Computed values

compound	space group	system	theory	result
tetragonal Pb3 Rh4 Si1 Y4	I4mm	-	PBEsol	bulk modulus B 87 GPa
CoPtF6	R-3	-	PBEsol	net magnetic moment μ 0.4 μ_B/atom
AgCuHgSnS4	I-4	+0.5% biaxial strain in the (100) plane	r2SCAN	strain-induced change in total energy 0.184 meV atom⁻¹; average in-plane stress (σ$_{xx}$ + σ$_{yy}$)/2 (tensile > 0) 0.258 GPa
cubic In1 Li1 Sn1	F$\bar{4}$3m	-	HSE06	density of states within about 0.2 eV of the Fermi energy 0.388 states/eV per atom; mean magnitude of the group velocity on the Fermi surface 12.48 10⁵ m/s